First-principles data

ωB97M-V/SMD//B3LYP-D4 predicts that the aqueous cleavage of the Zn-O bond of Zn(OH)(H2O)2-OZn(OH)(H2O)2 (a cluster model of an oxide of In, Ga, Zn or Sn, such as IGZO or ITO) by H2O2 (keeping its O-O bond) (3 further explicit waters, etchant at 1 mol/L, a path on which the metal first binds the new group) (remark: this method missed its lab check; the metal has fewer neighbors than in many solids, so may react far more easily than its film; the metal may hold too few waters; ωB97M-V's barriers on metals are below measured ones; forms with a further bridge, which can be much lower, were left out) has a Gibbs free energy barrier at 25 °C (largest rise from the reactants or any preceding minimum) of 28.2 kJ mol⁻¹ and a log10 of the Eyring rate constant per bond (s⁻¹) at 25 °C and 1 M etchant of 7.8.
ωB97M-V/SMD//B3LYP-D4 predicts that aqueous-phase scission of the indium–nitrogen bond in In(OH)F(H₂O)-NHIn(OH)₂(H₂O) (a molecular model for InN) by the HF₂⁻ ion (3 further explicit waters, etchant at 1 mol/L, an alternative to the lowest path found, a path on which the metal first binds the new group) (remark: this method missed its lab check; the metal has fewer neighbors than in many solids, so may react far more easily than its film; the metal may hold too few waters; ωB97M-V's barriers on metals are below measured ones; forms with a further bridge, which can be much lower, were left out) has a Gibbs free energy barrier at 25 °C (largest rise from the reactants or any preceding minimum) of 79.1 kJ mol⁻¹.
r²SCAN-D4/SMD//B3LYP-D4 gives the cleavage of the Hf–O bond of the hafnium silicate cluster model HfF₃-OSi(OH)₃ by HF₂⁻ in water (3 further explicit waters, etchant at 1 mol/L, an alternative to the lowest path found, a path on which the metal first binds the new group) (remark: this method missed its lab check; the metal has fewer neighbors than in many solids, so may react far more easily than its film; the metal may hold too few waters; ωB97M-V's barriers on metals are below measured ones; forms with a further bridge, which can be much lower, were left out) a Gibbs free energy barrier at 25 °C (largest rise from the reactants or any preceding minimum) of 39.8 kJ mol⁻¹.
r²SCAN-D4/SMD//B3LYP-D4 predicts that the aqueous cleavage of the B-N bond of B(OH)2-NHB(NH2)2 (a cluster model of boron nitride) by F⁻ (3 further explicit waters, etchant at 1 mol/L, an alternative to the lowest path found, associative path) (remark: this method missed its lab check) has a Gibbs free energy barrier at 25 °C (largest rise from the reactants or any preceding minimum) of 71.4 kJ mol⁻¹.
DLPNO-CCSD(T)/CBS//B3LYP-D4 plus ωB97M-V/SMD solvation gives the cleavage of the Si–O bond of Si(OH)₃-OH by HF in the presence of H₃O⁺ in water (3 further explicit waters, etchant at 1 mol/L, its parts already together, an alternative to the lowest path found, associative path) (remark: this method missed its lab check) a Gibbs free energy barrier at 25 °C (largest rise from the reactants or any preceding minimum) of 69.9 kJ mol⁻¹.
DLPNO-CCSD(T)/CBS//B3LYP-D4 plus ωB97M-V/SMD solvation gives the aqueous cleavage of the Si-Cl bond of Si(OSiH3)(OH)2-Cl (a cluster model of SiO2 with leftover Cl) by HF (3 further explicit waters, etchant at 1 mol/L, associative path) (remark: this method missed its lab check) a Gibbs free energy barrier at 25 °C (largest rise from the reactants or any preceding minimum) of 54.0 kJ mol⁻¹ and a log10 of the Eyring rate constant per bond (s⁻¹) at 25 °C and 1 M etchant of 3.3.
LC-ωPBE-D3(BJ)/SMD//B3LYP-D4 predicts that H₂PO₄⁻-induced splitting of the B–O bond in the borosilicate glass model B(OH)₂-OSi(OH)₃ under aqueous conditions (3 further explicit waters, etchant at 1 mol/L, an alternative to the lowest path found, associative path) (remark: this method missed its lab check) has a Gibbs free energy barrier at 25 °C (largest rise from the reactants or any preceding minimum) of 41.5 kJ mol⁻¹.
LC-ωPBE-D3(BJ)/SMD//B3LYP-D4 gives the aqueous cleavage of the Ge-O bond of Ge(OH)3-OH by H3PO4 (3 further explicit waters, etchant at 1 mol/L, an alternative to the lowest path found, associative path) (remark: this method missed its lab check) a Gibbs free energy barrier at 25 °C (largest rise from the reactants or any preceding minimum) of 47.7 kJ mol⁻¹.
LC-ωPBE-D3(BJ)/SMD//B3LYP-D4 predicts that the GeH₂(GeH₃)-GeH₃ + Cl₂ reaction in water (Ge–Ge bond oxidation, Ge cluster model) (3 further explicit waters, etchant at 1 mol/L, one-step oxidation) (remark: this method missed its lab check; ωB97M-V's barriers for Ge and SiGe are far above those from measured etch rates) has a Gibbs free energy barrier at 25 °C (largest rise from the reactants or any preceding minimum) of 120.2 kJ mol⁻¹ and a log10 of the Eyring rate constant per bond (s⁻¹) at 25 °C and 1 M etchant of -8.3.
ωB97M-V/C-PCM//B3LYP-D4 gives H₃PO₄-mediated Hf–O bond scission in the HfO₂ model cluster Hf(OH)₂F-OHf(OH)₃ in water (3 further explicit waters, etchant at 1 mol/L, an alternative to the lowest path found, a path on which the metal first binds the new group) (remark: this method missed its lab check; the vibrations don't confirm a saddle; the metal has fewer neighbors than in many solids, so may react far more easily than its film; the metal may hold too few waters; ωB97M-V's barriers on metals are below measured ones; forms with a further bridge, which can be much lower, were left out) a Gibbs free energy barrier at 25 °C (largest rise from the reactants or any preceding minimum) of 116.7 kJ mol⁻¹.
LC-ωPBE-D3(BJ)/SMD//B3LYP-D4 gives the aqueous cleavage of the B-O bond of [B(OH)F2-OSiH3]⁻ (a cluster model of borosilicate glass) by F⁻ (3 further explicit waters, etchant at 1 mol/L, dissociative path) (remark: this method missed its lab check; continuum solvation is poor at so high a charge) a Gibbs free energy barrier at 25 °C (largest rise from the reactants or any preceding minimum) of 138.6 kJ mol⁻¹ and a log10 of the Eyring rate constant per bond (s⁻¹) at 25 °C and 1 M etchant of -11.5.
LC-ωPBE-D3(BJ)/SMD//B3LYP-D4 predicts that the reaction Si(OH)₃-OAl(OH)₂(H₂O) + HF₂⁻ (aqueous Si–O cleavage, Al silicate cluster model) (3 further explicit waters, etchant at 1 mol/L, associative path) (remark: this method missed its lab check; the metal has fewer neighbors than in many solids, so may react far more easily than its film; the metal may hold too few waters; forms with a further bridge, which can be much lower, were left out) has a Gibbs free energy barrier at 25 °C (largest rise from the reactants or any preceding minimum) of 53.4 kJ mol⁻¹ and a log10 of the Eyring rate constant per bond (s⁻¹) at 25 °C and 1 M etchant of 3.4.